amorphous multicomponent oxide with In, Ga and Zn cations in a mole ratio of 1:1:2, Ga atom (bonded to 4 O at 1.81 to 1.90 Å), defect-free, quenched sample 2 by r²SCAN (remark: such values missed their lab check; a learned potential made the glass) -> quadrupole coupling C_Q of ⁷¹Ga -23.2 MHz, field-gradient asymmetry η 0.35
Ru(0001) with 1 ML of H in fcc sites, N atom (in C11H24HfN3, which has no bond to the surface; bonded to 2 C and Hf; one of 2 alike) of reacted HfCp(NMe2)3 (turned into C11H24HfN3 (with H from the slab, with no bond to the surface)), coverage 0.99 per nm² by RPBE ΔSCF on r²SCAN+rVV10 geometries (remark: not checked against measurements; other products may be lower; the hole is probably overscreened in this small cell; a charge-transfer final state, so the main line may lie higher) -> core-level N 1s binding-energy shift (relative to N bonded to 2 C and Hf in gaseous HfCp(NMe2)3, after adding the adsorbate-free surface's work function) 1.11 eV
an extra K atom in amorphous Al2SiO5, charge +1, mean over cells' lowest sites by r²SCAN (remark: this method missed its lab check; a learned potential made the glass) -> distance from K to its nearest atom 2.53 Å
ZnTe in F-43m, coherent twin boundary on (111), a rotation twin, with 10×10²⁰ free holes per cm³ by r²SCAN (remark: not checked against measurements) -> fault energy 11.6 mJ/m²
amorphous multicomponent oxide with In, Ga and Zn cations in a mole ratio of 2:1:2, O atom (bonded to 4 In and 1 Zn at 1.99 to 2.63 Å), defect-free, quenched sample 2 by LAK on r²SCAN geometries (remark: such values missed their lab check; a learned potential made the glass; the sign means little, as η is near 1) -> quadrupole coupling C_Q of ¹⁷O -1.27 MHz
amorphous multicomponent oxide with In, Ga and Zn cations in a mole ratio of 1:3:6, Ga atom (bonded to 4 O; 3.75 Å from the defect) at an O vacancy (charge 0; the missing O was bonded to 1 Ga and 2 Zn; nearest metals Zn at 1.6 Å, Ga at 1.6 Å, Zn at 2.2 Å, Zn at 2.6 Å and Ga at 3.3 Å) by r²SCAN (remark: such values missed their lab check; a learned potential made the glass) -> quadrupole coupling C_Q of ⁷¹Ga -9.1 MHz, field-gradient asymmetry η 0.62
an isolated pair of neutral He and La atoms, lowest electronic state found, relative to the separate atoms by scalar-relativistic Hartree-Fock (remark: not checked against measurements) -> interaction energy (1.4 Å apart) 7.783 eV, interaction energy (1.5 Å apart) 5.472 eV, interaction energy (1.6 Å apart) 3.824 eV, interaction energy (1.8 Å apart) 1.867 eV, interaction energy (2 Å apart) 0.958 eV, interaction energy (2.2 Å apart) 0.542 eV
AlF<sub>3</sub>(ads) on Ir(111) by detailed balance with unit sticking on r²SCAN+rVV10//rev-vdW-DF2 (remark: the same calculation in rev-vdW-DF2 missed its lab check on binding energies) -> log10 of the desorption rate constant in s⁻¹ (200 °C) -0.9, log10 of the desorption rate constant in s⁻¹ (300 °C) 2.1, log10 of the desorption rate constant in s⁻¹ (400 °C) 4.1
gaseous Hf(NEtMe)4 by PBE0-D3(BJ) -> shortest Hf-N distance (centre to ligand) 2.036 Å, longest Hf-N distance (centre to ligand) 2.048 Å, intrinsic atomic orbital charge on the central Hf 1.36 e, Bader charge on the central Hf 2.45 e
first transition state in the aqueous cleavage of the Si-O bond of Si(OH)3-OAs(OH)2 (a cluster model of arsenic-doped oxide) by HF with H3O⁺, 3 further explicit waters, etchant at 1 mol/L, its parts already together, associative path; at this point: Si-F forms and H transfer by B3LYP-D4/C-PCM -> Si-O distance (bond to the leaving group) 1.619 Å, magnitude of the imaginary frequency 175 cm-1, Si-F distance (forming bond) 2.415 Å, angle between the forming bond and the bond to the leaving group 83 degrees
Co(0001) slab with adsorbed atomic Cl by detailed balance with unit sticking on optB88-vdW//rev-vdW-DF2 (remark: the same calculation in rev-vdW-DF2 missed its lab check on binding energies) -> log10 of the desorption rate constant in s⁻¹ (200 °C) -24.8, log10 of the desorption rate constant in s⁻¹ (300 °C) -18.0, log10 of the desorption rate constant in s⁻¹ (400 °C) -13.2
clean m-HfO<sub>2</sub>(-111), surface Hf atom (bonded to 6 O and H; 0.8 Å below the adsorbate-free surface's top heavy atom; one of 2 alike) beside reacted trisilylamine (split into SiH3 (on O) and H6NSi2 (on Hf)), coverage 0.76 per nm² by PBEsol ΔSCF on r²SCAN+rVV10 geometries (remark: its lab check passed, but had no case like this; other products may be lower; less sure for a transition metal in a compound) -> core-level Hf 4f7/2 binding-energy shift (relative to the substrate's own line) -0.14 eV
silicon, defect pair of substitutional antimony and substitutional arsenic, charge 0, atom: Si with 3 Si at 2.35 Å and 1 As at 2.36 Å, 2.4 Å from the defect by HSE06 ΔSCF on r²SCAN geometries (remark: such values missed their lab check; one k-point can split like atoms by about 0.3 eV; the frozen core may make Si's shifts 10 to 20% too large) -> core-level Si 2p binding-energy shift (relative to the perfect crystal) 0.22 eV
gas-phase reaction ZrF4 → ZrF3 + F by ωB97M-V//PBE0-D3(BJ) (remark: not checked against measurements) -> reaction enthalpy at 298 K 651.8 kJ/mol
gas-phase reaction cyclo[CH(SiCl3)CHCHCHCH] → Cp + SiCl3 by CCSD(T)//PBE0-D3(BJ) (remark: not checked against measurements) -> reaction enthalpy at 298 K 320.9 kJ/mol
amorphous Si4O5N2, one Xe atom, at one cell's bottleneck, in a ring of 8 Si, 3 N and 5 O atoms, centred 1.74 Å from the nearest atom of the undisturbed glass, closest contact Xe to O 2.68 Å, at the transition state by r²SCAN+rVV10 (remark: a learned potential made the glass) -> Bader charge of Xe 0.06 e, largest displacement of an atom of the glass 1.18 Å, strain energy of the glass 1.60 eV